{"formula": "clean m-HfO2(-111)", "case": "reaction SiMe3(NHSiMe3) → SiMe3* + NHSiMe3* (dissociative adsorption), simulation cell of area 1.31 nm²", "xc": "r2SCAN+rVV10", "remark": "charges from the smooth valence density", "net Bader charge of the reacting Hf at the TS [e]": 2.65, "net Bader charge of the reacting O at the TS [e]": -1.42, "net Bader charge of the reacting Si at the TS [e]": 2.89, "net Bader charge of the reacting N at the TS [e]": -1.85}